Simulation summary

With DFT-LDA, we obtain for a Te_Bi× center (site 1 of 2) in InBi4Te7 in P-3m1, trigonal (supercell size: 36 atoms, reference: pure elements) (remark: doubtful: it includes the strain energy of another functional's geometry) a defect formation energy of 0.75 eV.
With r²SCAN, we obtain for Pt substituting for B in zinc-blende BP in F-43m (1 in 27) (remark: doubtful) a substitution energy of 3.15 eV.